Nb2Ru3Ti (space group P4/mmm)
functional: PET-OMat-S (machine-learned potential)
V/N: 15.6 Å³ per atom

MgY2Ga2 (space group P4/mbm), (100) surface, 3.7 Å film
functional: DFT (PBEsol)
theoretical energy band gap: 0.00 eV

AlCTi3 (space group R-3m), substitutional thallium on the aluminum site (TlAl), 1 out of 7
functional: DFT (PBEsol)
substitution energy: 0.45 eV

ordered In0.5Al0.5Se (space group P-1)
functional: hybrid DFT (HSE06)
theoretical smallest direct gap: 1.385 eV